First-principles data

Formula & Case & Theory & Remark & Lower limit of log_10[R$_{uptake}$(Co(0001))/R$_{uptake}$(SiO$_{2}$)] at 250 °C & Lower limit of log_10[R$_{uptake}$(Co(0001))/R$_{uptake}$(SiO$_{2}$)] at 400 °C & Lower limit of log_10[R$_{uptake}$(Co(0001))/R$_{uptake}$(SiO$_{2}$)] at 550 °C & Upper limit of the log10 uptake-rate ratio Co(0001)/SiO$_{2}$ at 250 °C & Upper limit of the log10 uptake-rate ratio Co(0001)/SiO$_{2}$ at 400 °C & Upper limit of the log10 uptake-rate ratio Co(0001)/SiO$_{2}$ at 550 °C \\
\hline
bare Co(0001) surface relative to amorphous SiO$_{2}$ with 4.1 OH nm⁻² & initial uptake of MoCl5 after the inhibitor 3-hexyne (100 Pa; a full layer wherever it stays), at 10 Pa precursor & transition-state theory on rev-vdW-DF2//r2SCAN+rVV10 (no better than guessing on published processes) & this method missed its lab check on sticking probabilities; first steps on ideal surfaces, not a film's selectivity; one patch of a glass that a learned potential made; the limits are for a further step that takes 1 s or no time; the slab has a lower form; this approach missed its lab check on selectivity; uptake on Co(0001) is rough; uptake on SiO2 may be too low & -3.7 & -5.9 & -7.3 & 2.0 & 2.4 & 2.3 \\